When CaGaAlSe2S2 in P21 ((010) plane strained biaxially by +0.8%) is calculated with r2SCAN+D3(BJ)-ATM, the energy relative to the unstrained cell is 1.135 meV/atom and the mean in-plane stress, positive in tension is 0.926 GPa.
We ran PET-OMat-S+D3(BJ) (machine-learned potential) on beta-indium monoselenide (+2% strain along the [1-100] axis, no transverse cell relaxation) and found that its energy relative to the unstrained cell is 2.257 meV/atom and its uniaxial stress, positive in tension is 1.205 GPa.
When silicon carbide (SiC) in P-6m2 ([0001] axis strained uniaxially by -1%) is calculated with DFT (LDA), the energy relative to the unstrained cell is 0.449 meV/atom and the uniaxial stress, positive in tension is -0.361 GPa.
When ordered Hg0.2Zn0.8Te in R3m ([1-100] axis strained uniaxially by -1.5%) is calculated with DFT-PBEsol, the energy relative to the unstrained cell is 1.179 meV/atom and the uniaxial stress, positive in tension is -0.856 GPa.
We ran optB88-vdW on silica (SiO2) in C2221 (+2.4% shear, axes [100] and [010]) and found that its energy relative to the unstrained cell is 0.282 meV/atom and its shear stress is 0.433 GPa.
When ordered ZnS0.75Te0.25 in R3m (-4.5% strain along the [0001] axis, no transverse cell relaxation) is calculated with Stillinger-Weber (force field), the energy relative to the unstrained cell is 22.01 meV/atom and the uniaxial stress, positive in tension is -7.543 GPa.
When BeMg2Zn2Te5 in R3m (-2.4% uniaxial strain along [1-100]) is calculated with DFT-r2SCAN, the energy relative to the unstrained cell is 2.975 meV/atom and the uniaxial stress, positive in tension is -1.344 GPa.
We ran r2SCAN+D3(BJ)-ATM on Sr6S5Se in C2/m (+0.75% biaxial strain in the (001) plane) and found that its energy relative to the unstrained cell is 0.922 meV/atom and its mean in-plane stress, positive in tension is 0.704 GPa.
We ran SevenNet-l3i5 (machine-learned potential) on L12 Pt3Ag in Pm-3m (+2.4% biaxial strain in the (001) plane) and found that its energy relative to the unstrained cell is 7.077 meV/atom and its mean in-plane stress, positive in tension is 2.676 GPa.
We ran Stillinger-Weber (force field) on HgZnSSe in R3m ((0001) biaxial strain, ε∥ = -1.5%, ε⊥ = 0) and found that its energy relative to the unstrained cell is 5.278 meV/atom and its mean in-plane stress, positive in tension is -2.391 GPa.
We ran optB86b-vdW on scheelite lanthanum niobate ((001) plane strained biaxially by +1.6%) and found that its energy relative to the unstrained cell is 5.005 meV/atom and its mean in-plane stress, positive in tension is 3.705 GPa.
We ran BEEF-vdW on PbSnSe2 in P4/mmm ((001) plane strained biaxially by -0.8%) and found that its energy relative to the unstrained cell is 1.493 meV/atom and its mean in-plane stress, positive in tension is -0.990 GPa.
When magnesium orthosilicate (Mg2SiO4) in P-3m1 ((0001) plane strained biaxially by +1%) is calculated with PET-OMat-S (machine-learned potential), the energy relative to the unstrained cell is 1.424 meV/atom and the mean in-plane stress, positive in tension is 2.070 GPa.
We ran PET-OMAD-S (machine-learned potential) on In2Al5As4P3 in R3m ((0001) biaxial strain, ε∥ = +1%, ε⊥ = 0) and found that its energy relative to the unstrained cell is 2.372 meV/atom and its mean in-plane stress, positive in tension is 1.597 GPa.
When Mg2Zn3S5 in R3m (+1.12% shear strain between [1-100] and [11-20]) is calculated with PBEsol+D3, the energy relative to the unstrained cell is 0.207 meV/atom and the shear stress is 0.290 GPa.
When ordered Sc0.5Al0.5N in I41/amd ((001) plane strained biaxially by +0.75%) is calculated with optPBE-vdW, the energy relative to the unstrained cell is 1.189 meV/atom and the mean in-plane stress, positive in tension is 2.614 GPa.